Calculated properties

GaAlBAs3 [Cm] | DFT-PBEsol (remark: doubtful) | effective mass of electrons: 0.33 m0
Mg5STe4 [Imm2] | TASK | effective mass of electrons: 0.43 m0